## free pair of neutral lithium and rhenium atoms, head-on impact, CM-frame energies, lowest electronic state obtained
scalar-relativistic r2SCAN results
remark: not checked against measurements
classical turning point at 300 eV: 0.534 Å
classical turning point at 1000 eV: 0.3502 Å
classical turning point at 3000 eV: 0.2198 Å

## free pair of neutral strontium and thallium atoms, head-on impact, CM-frame energies, lowest electronic state obtained
scalar-relativistic r2SCAN results
remark: not checked against measurements; lacks spin-orbit coupling, which matters here
classical turning point at 1 eV: 2.415 Å
classical turning point at 3 eV: 2.202 Å
classical turning point at 10 eV: 1.889 Å
classical turning point at 30 eV: 1.575 Å
classical turning point at 100 eV: 1.245 Å